Computed values

We ran ωB97M-V/C-PCM//B3LYP-D4 with no outer waters and a literature proton hydration energy on the solution-phase equilibrium [Pd(C₂HO₄)(H₂O)₃]⁺ ⇄ [Pd(C₂O₄)(H₂O)₂] + H⁺ + H₂O (solvent: water) (ligand, in any protonation state: oxalate) (remark: the same calculation in ωB97M-V/SMD missed its lab check) and found that its −log Ka at 25 °C is -10.7.
We ran r²SCAN molecular dynamics on one impact of a neutral 25 eV Ar atom on Si(111):H (one H per top Si atom) after exchange of 5.2 H per nm² for Cl (normal incidence, aimed 0.1 Å from the highest Si atom, on a line passing 0.10 Å from an H 1.5 Å above the top and 0.10 Å from an Si at the top, slab at 0 K, depths below the host's highest atom, negative above it) (remark: one trajectory, not a mean) and found that its shortest projectile–atom distance in the 35.1 fs snapshot is 1.96 Å, its shortest projectile–atom distance in the 46.5 fs snapshot is 1.57 Å, its shortest projectile–atom distance in the 110 fs snapshot is 3.14 Å, its shortest projectile–atom distance in the 193.6 fs snapshot is 2.84 Å, its shortest projectile–atom distance in the 268.4 fs snapshot is 3.38 Å and its shortest projectile–atom distance in the 308 fs snapshot is 3.98 Å.
We ran r²SCAN+rVV10//rev-vdW-DF2 on the reaction MoH2(EtCp)2* → MoH(EtCp)2* + H* on Mo(110) (remark: the same calculation in rev-vdW-DF2 missed its lab check; an adsorbate's ring lies on the surface, and has nearly left its metal; it probably has a faster way to split) and found that its reaction barrier measured from the adsorbed reactant is 0.18 eV.
We ran RPBE on r²SCAN geometries on Cr substituting for Si in MoSi₂ in #139 (rich limits from the elemental reference phases or the onset of spontaneous vacancy formation, neglecting secondary compound phases) (remark: not checked against measurements; may not be converged with the cell's size) and found that its heat of solution of bulk chromium at the Mo-rich limit is 1.56 eV and its heat of solution of bulk chromium at the Si-rich limit is 2.25 eV.
When an ordered monolayer of the thiol C10H5F17S (R-SH → RS* + ½ H2, R = 1H,1H,2H,2H-perfluorodecyl) on bare NiAl(110) surface (molecules packed at 3.46 per nm², 2 to a cell) is calculated with BEEF-vdW on rev-vdW-DF2 geometries (remark: not checked against measurements), the ΔE_rxn per molecule (vs uncoated surface + gas, negative if favourable) is -1.62 eV and the bare-substrate work function is 4.91 eV.
We ran r²SCAN+rVV10 on α-In₂Se₃-like monolayer In₂O₃ (lowest form kept from a search in a 1×1 cell, on the polar form's lattice, space group P-3m1) (remark: not checked against measurements; the polar form has no barrier to reversal; only roughly relaxed, and may have returned to the polar or another known form) and found that its energy measured from that of the polar configuration is -364.00 meV per 5-atom cell, its magnitude of the potential step across it is 0.01 V and its geometric thickness (between the outermost planes of atomic centers) is 4.38 Å.
When a Ga atom (bonded to 4 O at 1.79 to 1.89 Å) in non-crystalline In–Ga–Zn oxide with [In]:[Ga]:[Zn] = 1:3:6 (quenched structure 6, no defects) is calculated with r²SCAN with semicore states (remark: such values missed their lab check; a learned potential made the glass), the C_Q(⁷¹Ga) is 18.5 MHz.
We ran DD-PBE0 on HSE06 geometries on Ta substituting for Al in α-Al₂O₃ (charge 0, spin 1, about C3 symmetry, nucleus: Al with 6 O at 1.81 to 1.99 Å, 3.25 Å from the atom with the most spin, mean of 3 alike) and found that its ²⁷Al CQ is -3.62 MHz and its local spin population from Voronoi analysis is 0.006 electrons.
We ran harmonic transition-state theory on rev-vdW-DF2 on chlorine transfer to the surface (SiCl₄* → SiCl₃* + Cl*) on Si-terminated TaSi₂(10-12) with an initial Si adatom density of 11.8 nm⁻² (1.53 nm² surface supercell) (remark: this method missed its lab check on clean surfaces' barriers; DFT didn't follow the whole path; may be too fast, as any rise to the separated fragments isn't counted) and found that its log₁₀ of the forward rate constant kf (s⁻¹) at 200 °C is 6.6, its log₁₀ of the forward rate constant kf (s⁻¹) at 300 °C is 7.5, its log₁₀ of the forward rate constant kf (s⁻¹) at 400 °C is 8.2 and its base-10 logarithm of the reactive sticking coefficient at 300 °C is -4.3.
We ran PBE0-D3(BJ)//ωB97X-D3(BJ) on the gas-phase protolysis SiHCl2F + HF → SiHClF2 + HCl and found that its enthalpy change of the reaction at 298 K is -46.8 kJ mol⁻¹.
When the reaction PtF6(g) + 3 Zn(C2H5)2(g) → Pt(s) + 3 Zn(g) + 6 C2H4(g) + 6 HF(g) is calculated with RPBE//rev-vdW-DF2 (remark: this method missed its lab check, putting depositions too far uphill), the electronic energy of reaction is -3.15 eV, the free energy change of the reaction at 200 °C, 1 bar of each gas is -10.47 eV, the free energy change of the reaction at 300 °C, 1 bar of each gas is -11.90 eV and the free energy change of the reaction at 400 °C, 1 bar of each gas is -13.32 eV.
When Si substituting for Zn in Zn₃MgSe₄ in #215 (ordered phase of the alloy) is calculated with DD-RSH-CAM, the (2+/0) CTL above the VBM is 2.26 eV and the (2+/0) CTL below the CBM is 1.11 eV.